## PbFe2ZrO6 (space group R3), barium replacing lead, 1/4 substitution
GGA-PBE results
total magnetization of the cell: 0.000 Bohr magnetons
maximum site-projected spin moment: 3.743 Bohr magnetons